reaction Ru(dmbd)(CO)3* + O* → Ru(dmbd)(CO)2* + CO2* on Ru(10-15) precovered with 5.9 O per nm², 1.69 nm² cell, dmbd: 2,3-dimethylbutadiene by rev-vdW-DF2 (remark: this method missed its lab check on clean surfaces' barriers; the layer rearranges into a higher form than its reference, and a lower one may exist; the search may have missed a lower arrangement of the layer; the clean surface was searched harder than the layer; it binds differently on the clean surface; the clean surface's cell may differ in width; the clean surface's value is doubtful) => ΔE$_{a}$,app (covered − clean), with gas-phase reference states 2.13 eV
CO* elimination from Rh(acac)(CO)$_{2}$* to Rh(acac)(CO)* on Rh(211) precovered by 5.6 Al per nm², 1.78 nm² cell, acac: acetylacetonate by r2SCAN+rVV10//rev-vdW-DF2 (remark: the same calculation in rev-vdW-DF2 missed its lab check on clean surfaces' barriers; the slab's lower magnetic state isn't used; the clean surface's value is doubtful; it binds differently on the clean surface) => ΔE$_{a}$,app (covered − clean), with gas-phase reference states -1.33 eV